DFT results

Compound & Space group & Theory & Result \\
\hline
K2TlScBr6 & R3 & r2SCAN+rVV10 shifted to the HSE06 gap & photon energy hν at the 1 per micron onset of direct absorption 4.07 eV; theoretical E$_{onset}$ − E$_g$ 0.09 eV; photon energy hν at the 10 per micron onset of direct absorption 4.11 eV; optical absorption coefficient for vertical transitions at a wavelength of 589 nm 0.00 per μm; theoretical maximum power conversion efficiency of a 0.5 μm thick solar cell from direct absorption 0.0 % \\
Y$_2$Zn$_2$Ga & Cmmm & DFT-r2SCAN & ρλ product along the least favorable axis 19.1 ×10⁻¹⁶ Ω m² \\
ordered Hf$_{0.5}$Zr$_{0.5}$Pd$_3$ & P6$_3$/mmc & DFT-r2SCAN & imaginary dielectric function ε$_2$ (interband only) at 3 eV 24; imaginary dielectric function ε$_2$ (interband only) at 5 eV 9.8 \\
Ir$_7$Si & Fm$\bar{3}$m & DFT-r2SCAN & single-crystal elastic constant C11 569 GPa; single-crystal elastic constant C12 245 GPa; single-crystal elastic constant C44 245 GPa \\
Zn$_5$GaAl$_2$ & Pbam & DFT-r2SCAN & average QTAIM atomic volume of Zn 15.6 Å3; average QTAIM atomic volume of Ga 18.1 Å3; average QTAIM atomic volume of Al 12.7 Å3 \\
Li$_2$MnZrS$_4$ & P2/m & DFT-r2SCAN & nearest-neighbour Zr–S distance 2.55 Å; nearest-neighbour Mn–S distance 2.57 Å; nearest-neighbour Li–S distance 2.59 Å \\
Rh$_3$As$_2$ & P2$_1$/m & DFT-r2SCAN & average interband ε₂ between 800 and 2500 nm 27 \\
Ag$_2$Mg$_2$AsO$_6$ & C2/m & DFT-r2SCAN & electron occupation of the 2p subshell per oxygen atom 5.1; band center ε_2p − E$_F$ of occupied O states -3.07 eV \\
La$_6$FeNiIn$_2$ & I4mm & DFT-r2SCAN & CIELAB lightness 78; CIELAB red-green coordinate a* -2; b* coordinate in CIELAB colour space -1; CIE 1976 a,b chroma 3 \\
La$_2$GdAuO$_6$ & P$\bar{1}$ & DFT-r2SCAN & electron effective mass at 11° from the normal to the ac plane 1.3 m_0; m$_e$* at 9° from a 2.0 m_0; electron effective mass at 7° from c* 6.9 m_0 \\
Ti$_6$AgSb$_2$ & P$\bar{6}$2m & DFT-r2SCAN & principal component of the electric field gradient at the silver site 6.99 ×10²¹ V/m²; EFG asymmetry parameter η at the Ag site 0.00; principal component of the electric field gradient at the antimony site 7.27 ×10²¹ V/m²; EFG asymmetry parameter η at the Sb site 0.00; magnitude of e²qQ/h at the Sb site 95.5 MHz; highest-frequency Sb NQR line 28.7 MHz \\
LiAc3Co2O9 & P-3m1 & r2SCAN+U & electron occupation of the 2p subshell per oxygen atom 4.8; barycentre of the filled part of the O 2p band referenced to the valence band edge E$_v$ -2.11 eV \\
FrMgCoF$_6$ & Imma & DFT-HSE06 & theoretical smallest direct band-gap energy E$_g$,dir 4.18 eV; theoretical band-gap energy (incl. SOC) 4.11 eV \\
AuRu(PO$_4$)$_2$ & P$\bar{1}$ & DFT-r2SCAN & mean Bader effective charge Q$_B$ of Au 1.04 e; mean Bader effective charge Q$_B$ of Ru 2.07 e; mean Bader effective charge Q$_B$ of P 3.87 e; mean Bader effective charge Q$_B$ of O -1.36 e \\
Nb$_6$NiRu & Pm$\bar{3}$ & DFT-r2SCAN & bulk elastic modulus 205 GPa \\
BaSn$_2$O$_3$ & Pnn2 & DFT-r2SCAN & average QTAIM atomic volume of Ba 26.6 Å3; average QTAIM atomic volume of Sn 26.5 Å3; average QTAIM atomic volume of O 16.3 Å3 \\